Simulation summary

MgIrP (Pnma), (112) surface plane | PET-MAD (on structures that it relaxed, not DFT) | H$_{2}$O dissociation barrier starting from the gas-phase molecule, with energies and relaxed structures from a machine-learned interatomic potential: 0.00 eV | H$_{2}$O dissociation barrier from the adsorbed state, with energies and relaxed structures from a machine-learned interatomic potential: 0.53 eV
RuRhP (Pnma), (001) surface plane | PET-MAD (on structures that it relaxed, not DFT) | H$_{2}$O dissociation barrier starting from the gas-phase molecule, with energies and relaxed structures from a machine-learned interatomic potential: 0.00 eV | H$_{2}$O dissociation barrier from the adsorbed state, with energies and relaxed structures from a machine-learned interatomic potential: 0.53 eV